Co₆Ag in C2/m, No. 12 by r²SCAN -> ⟨dNN⟩ (Ag site, 12-fold coordination) 2.639 Å
CdS in R3m, No. 160, pressure: 3 GPa by HSE06 -> volumetric strain -4.466 %
WSe3 in P-421m by HSE06 -> calculated electronic band gap 0.00 eV
Pb₂SiGe₂ in Cm, No. 8 by PET-MAD-S 1.6 (machine-learned potential) -> cell volume per atom 28.9 Å³ per atom
Y2Ru6Al3B in P-6m2 by MACE-MPA-0 (machine-learned potential) -> cell volume per atom 16.1 Å³ per atom
Mg₃Zn₅S₆Se₂ in P3m1, No. 156 by PBEsol -> CBM effective mass 0.19 m₀
C₁₈H₁₂N₆NiS₄ in P-1, No. 2 by HSE06+D3(BJ) -> calculated minimum vertical band gap 2.117 eV
MgCdZn₄O₆ in P3, No. 143, ε_biax = -3% in the (0001) plane by evGW@r²SCAN -> calculated minimum vertical band gap 3.213 eV
Pd₆CuAu in P2/m, No. 10 by LAK -> N(E) within ~0.2 eV of EF 1.367 states/eV per atom
TaNbW₂Co₈ in P3m1, No. 156, -4.5% [1-100] uniaxial strain by HISS+SOC -> calculated electronic band gap 0.00 eV
PtCoSi₄ in R-3m, No. 166 by MACE-MPA-0 (machine-learned potential) (remark: without LO-TO splitting) -> top zone-centre optical mode 366 cm-1
In₂Sc₃Ga₂As₇ in I4mm, No. 107 by rMS-RPBEl -> N(E) within ~0.4 eV of EF 0.357 states/eV per atom
AlSnO₃ in P-31m, No. 162 by HSE06+BSE -> n_BSE(589 nm) 2.120
Y2CoCrO6 in R-3 by SevenNet-l3i5 (machine-learned potential) -> lowest q = 0 optical phonon frequency ν_opt (minus sign if imaginary) -94.32 cm-1
SrLaPt2P2 in P-3m1, +2% biaxial strain in the (0001) plane by r²SCAN -> cell volume per atom 22.2 Å³ per atom
UBi₂O₆ in P-3m1, No. 164, (0001)-plane biaxial strain: +3%, cell clamped out of plane by PBEsol -> total (electronic + ionic) dielectric constant 66.4